DFT results

a Ga dangling bond (backed by three N) with added OH near the interface of Al2O3 on Al0.25Ga0.75N(0001) (0.8 Å into the Al0.25Ga0.75N from interface 1, the Ga face, (0001), of Al0.25Ga0.75N against Al2O3) was studied in HISS (remark: one site in one model; shallow levels aren't counted; a lower structure may be missing; the passivant also bonds to other atoms), where its equilibrium defect charge state across the full band gap of Al₀.₂₅Ga₀.₇₅N equals 0.00 e.